alpha-Al2O3 (space group #167), Ga substituting for Al, charge -1, spin 1/2, about C3 symmetry, nucleus: Al with 6 O at 1.85 to 1.99 Å, 4.92 Å from the atom with the most spin, mean of 3 alike; HSE06 hybrid DFT (remark: this charge is never the stable one; the isotropic part lacks core polarization); smallest-magnitude principal value of the ²⁷Al hyperfine tensor 5.24 MHz; principal ²⁷Al hyperfine coupling of second-largest magnitude 5.26 MHz; principal ²⁷Al hyperfine coupling of largest magnitude 5.83 MHz